zinc-blende CdTe (space group F-43m), In on Cd's site next to a vacancy of Te by HSE06 => transition level above valence band (+3/+1) 0.36 eV, transition level below conduction band (+3/+1) 1.15 eV, transition level above valence band (+1/-1) 1.46 eV, transition level below conduction band (+1/-1) 0.05 eV
MgSn(BO3)2 (space group R-3, No. 148), magnesium antisite on the tin site by DD-RSH-CAM => transition level above valence band (-1/-2) 3.30 eV, transition level below conduction band (-1/-2) 4.56 eV
alpha-Li3BO3, oxygen vacancy, 4e Wyckoff site, (x, y, z) = (0.47, 0.14, 0.4) by DD-RSH-CAM => transition level above valence band (-1/-2) 8.96 eV, transition level below conduction band (-1/-2) 1.05 eV
MgAl2SiN4 (space group I-42m), Mg vacancy by DD-RSH-CAM (remark: further charges may be stable) => transition level above valence band (-1/-2) 2.96 eV, transition level below conduction band (-1/-2) 2.53 eV
CaAgSbTe3 (space group P2_1/m, No. 11), tellurium vacancy, 2e Wyckoff site, (x, y, z) = (0.74, 0.25, 0.99) by r²SCAN+rVV10 with HSE06 band edges (remark: further charges may be stable) => transition level above valence band (+2/0) 0.37 eV, transition level below conduction band (+2/0) 0.85 eV
Li5TlO4 (space group P4_2/nmc, No. 137), nitrogen at the oxygen position, 8g site at (0.25, 0.64, 0.02) by HSE06 => transition level above valence band (+1/0) 1.35 eV, transition level below conduction band (+1/0) 1.95 eV, transition level above valence band (0/-1) 2.57 eV, transition level below conduction band (0/-1) 0.73 eV
Zn5SeS4 (space group I-4m2, No. 119), interstitial selenium by HSE06 => transition level above valence band (+2/+1) 0.52 eV, transition level below conduction band (+2/+1) 2.53 eV, transition level above valence band (+1/0) 0.75 eV, transition level below conduction band (+1/0) 2.29 eV
4H-SiC (space group P63mc), interstitial O by r²SCAN with HSE06 band edges (remark: further charges may be stable) => transition level above valence band (0/-2) 2.48 eV, transition level below conduction band (0/-2) 0.66 eV
Cs2GeCl6 (space group Fm-3m, No. 225), aluminum at the germanium position by HSE06 (remark: further charges may be stable) => transition level above valence band (+1/-1) 1.21 eV, transition level below conduction band (+1/-1) 2.25 eV
KGaH4 (space group Pnma, No. 62), zinc at the gallium position by HSE06 (remark: further charges may be stable) => transition level above valence band (+1/-1) 3.49 eV, transition level below conduction band (+1/-1) 2.75 eV
rock-salt SrO (space group Fm-3m), N on O's site by HSE06 => transition level above valence band (+1/0) 1.11 eV, transition level below conduction band (+1/0) 3.69 eV, transition level above valence band (0/-1) 2.57 eV, transition level below conduction band (0/-1) 2.22 eV
CaZrGeO5 (space group P-1, No. 2), germanium antisite on the zirconium site, Wyckoff position 1a (0, 0, 0) by HSE06 => transition level above valence band (+1/0) 0.91 eV, transition level below conduction band (+1/0) 4.76 eV
MgHg3Se4 (space group P-43m), F on Se's site by r²SCAN+rVV10 with HSE06 band edges => transition level above valence band (+1/0) 0.76 eV, transition level below conduction band (+1/0) 0.00 eV
Y2MoO3(SeO3)3 (space group P-1, No. 2), interstitial molybdenum by r²SCAN with HSE06 band edges => transition level above valence band (+1/0) 3.40 eV, transition level below conduction band (+1/0) 0.78 eV, transition level above valence band (0/-1) 3.52 eV, transition level below conduction band (0/-1) 0.67 eV
rutile SnO2 (space group P42/mnm), Ta on Sn's site next to Zn on Sn's site by HSE06 => transition level above valence band (+1/0) 0.43 eV, transition level below conduction band (+1/0) 2.41 eV, transition level above valence band (0/-1) 0.90 eV, transition level below conduction band (0/-1) 1.95 eV
HfSiO4 (space group I4_1/amd, No. 141), silicon antisite on the hafnium site next to yttrium at the hafnium position by r2SCAN => transition level above valence band (0/-1) 0.40 eV, transition level above valence band (-1/-2) 4.36 eV, transition level above valence band (-2/-3) 5.21 eV